DFT results

| Formula | Symmetry | Case | Functional | Result |
|---|---|---|---|---|
| CuBSSe | Cc | under 16 GPa | DFT (PBEsol) | harmonic mean of the directional hole effective masses 0.318 m₀ |
| CuAlSiO4 | I-4 | - | HSEsol | V/N 12 Å^3/atom |
| intermetallic TaNbPd4 | Cmmm | - | MACE-MPA-0 (machine-learned potential) | formation enthalpy -0.4 eV/atom |
| hafnium niobium sulfide (HfNbS4) | P-3m1 | - | SCAN | calculated energy gap 0.0 eV |